[DFT-PBE] cubic Zr4Co2B (space group #227): magnetic moment = 0.0 μ_B/atom
[PBE+U] orthorhombic MnNiF4 (space group #65), +2% biaxial strain parallel to (001): magnetic moment = 0.5 μ_B/atom
[DFT-PBE] rhombohedral PtFe (space group #166): magnetic moment = 1.6 μ_B/atom [measured: PtFe (L1_0, P4/mmm): saturation moment per atom = 1.7 μB (approximate value, magnetometry)]
[DFT-PBEsol] WVSe4, sheet, on the lattice of WMoSe4: magnetic moment = 0.1 μ_B/atom
[DFT-PBEsol] cubic iron(III) chloride (space group #221), P = 6 GPa: magnetic moment = 0.0 μ_B/atom
[DFT (LDA)] AuFeOS (space group Cmme): magnetic moment = 0.0 μ_B/atom
[MS2] VAsBr, 2D slab: magnetic moment = 0.3 μ_B/atom
[DFT-PBEsol] tetragonal VTaO4 (space group #119), (001)-layered antiferromagnetic order: magnetic moment = 0.0 μ_B/atom
[DFT-PBE] monoclinic FePdSb6 (space group #12): magnetic moment = 0.0 μ_B/atom
[DFT-HSE06] monoclinic Mo3CrN4 (space group #12), +1.5% strain applied along the [0001] axis: magnetic moment = 0.0 μ_B/atom
[DFT-PBE] monoclinic Ti4NiCu3Al4 (space group #6): magnetic moment = 0.3 μ_B/atom
[DFT-PBE] MnFe2Au (space group Pmm2) (remark: not the ground state): magnetic moment = 2.2 μ_B/atom
[DFT-PBE] MnP-type iron(III) phosphide, biaxially strained by -3% in the (010) plane, cell otherwise fixed: magnetic moment = 0.0 μ_B/atom
[WC] trigonal CrVBi2 (space group #164): magnetic moment = 1.2 μ_B/atom
[PBE+U] EuNi4B (space group P6/mmm): magnetic moment = 1.1 μ_B/atom
[DFT-r2SCAN] tetragonal Ni2MnFe (space group #123): magnetic moment = 2.0 μ_B/atom
[DFT-PBE] monoclinic Mn2Ga7Pb3 (space group #15): magnetic moment = 0.4 μ_B/atom
[DFT-PBEsol] rhombohedral NiAu (space group #166): magnetic moment = 0.2 μ_B/atom
[DFT-PBE] cubic cobalt monoaluminide (space group #221), constrained to the IrAl lattice: magnetic moment = 0.0 μ_B/atom
[DFT-PBE] LiVS2 (space group C2/m): magnetic moment = 0.0 μ_B/atom
[WC] orthorhombic manganese(II) selenate (space group #63), FM: magnetic moment = 0.8 μ_B/atom
[DFT-PBEsol] orthorhombic FeIn2 (space group #69): magnetic moment = 0.0 μ_B/atom
[DFT-PBE] cubic GeCo (space group #221), (001)-layered antiferromagnetic order: magnetic moment = 0.0 μ_B/atom
[DFT-PBE] tetragonal SrCoSO2 (space group #123): magnetic moment = 0.0 μ_B/atom